DFT results

Calculations on the reactant complex of the gas-phase ligand exchange Ni(tmeda)Cl2 + Al(CH3)3 → Ni(tmeda)(CH3)Cl + Al(CH3)2Cl (triplet; tmeda: tetramethylethylenediamine) with ωB97X-V yield a Hirshfeld charge of the first reactant fragment of 0.33 e and an α minus β electron population on the first reactant's atoms of 1.98.
With ωB97X-D3(BJ), we obtain for the reactant complex of the gas-phase reaction MoO2(acac)2 + cyclo[NHSiH2NHSiH2] → MoO(cyclo[NSiH2NHSiH2])(acac)2(OH) (singlet; second reactant: a molecular model of a silazane ring of two Si; surface modeled: silicon nitride; acac: acetylacetonate) a Hirshfeld charge of the first reactant fragment of 0.10 e.
Calculations on the product complex of the vapor-phase ligand redistribution WH2(O)F2 + AlH3 → WH3(O)F + AlH2F (total electron spin 0) with ωB97X-V yield a Hirshfeld charge of the first reactant fragment of -0.28 e.